A tin dopant on a lead site in Y-Au-Pb compound Y₂Au₂Pb (space group P4₂/mnm) (substituted fraction x = 1/8) was studied in HSE06, where its N(E) within ~0.4 eV of EF equals 0.364 states/eV per atom.
A neutral native palladium interstitial in La-Y-Pd-Al compound LaYPd₄Al₂ (space group P-6m2) (periodic cell with 32 atoms) was studied in vdW-DF3-opt1, where its N(E) within ~0.4 eV of EF equals 0.545 states/eV per atom.
Within mBEEF, the thorium osmium silicide ThOsSi₃ (space group I4mm) is found to have a N(E) within ~0.4 eV of EF of 0.345 states/eV per atom.
Within PBEsol, a germanium dopant on a silicon site (site 2 of 2) in barium silicide BaSi₂ (space group R-3m) (substituted fraction x = 1/16) is found to have a N(E) within ~0.4 eV of EF of 0.354 states/eV per atom.
Neutral aluminum on the ruthenium site (site 2 of 3) in Ti-Ru-Ir-Al compound Ti₂Ru₃Ir₃Al₄ (space group Imm2) (periodic cell with 24 atoms) was studied in BEEF-vdW, where its N(E) within ~0.4 eV of EF equals 0.224 states/eV per atom.
Within HSE06, a gallium dopant on a gold site (12-fold site) in Au₅SiSb (space group P4/mmm) (substituted fraction x = 1/20) is found to have a N(E) within ~0.4 eV of EF of 0.252 states/eV per atom.
Within vdW-DF, a gold dopant on an iron site in W-Fe-Zn compound WFe₄Zn (space group F-43m) (substituted fraction x = 1/16) is found to have a N(E) within ~0.4 eV of EF of 0.896 states/eV per atom, a spin polarization near the Fermi level of -7.30 %, a net spin magnetisation per cell of 23.32 Bohr magnetons and a largest single-site spin moment (m_max) of 1.798 Bohr magnetons.
A hafnium dopant on a tantalum site in tantalum palladium selenide Ta₂PdSe₆ (space group C2/m) (substituted fraction x = 1/6) was studied in r2SCAN+D3(BJ), where its N(E) within ~0.4 eV of EF equals 0.191 states/eV per atom.